Simulation summary

| Crystal | Symmetry | Functional | Remark | net magnetic moment μ [Bohr magnetons per atom] |
|---|---|---|---|---|
| Sr2Y2Al3TaO12 | Pc | r²SCAN | - | 0.00 |
| CuMoS2 | Pc | r2SCAN+rVV10 | - | 0.00 |
| Tl2MoO6 | Pbca | r²SCAN | - | 0.00 |
| Sc2WTe5 | P63/mmc | r2SCAN+rVV10 | - | 0.00 |
| Li2RuNbO6 | R-3 | r²SCAN | - | 0.00 |
| Rb2LaF5 | Pnma | PBE0 | - | 0.00 |
| CrSn | R3 | r²SCAN | - | 0.00 |
| Rb7Mn2I11 | Cc | r2SCAN+U+rVV10 | the magnetic order is undecided | 0.00 |
| HfMn | Pm-3m | r²SCAN | - | 1.19 |
| Ta4Nb2MnFe6H3 | R32 | r²SCAN | the magnetic order is undecided | 0.13 |
| Ta2MoC2 | I4/mmm | r²SCAN | - | 0.00 |
| LiTcO3 | R3c | r²SCAN | - | 0.00 |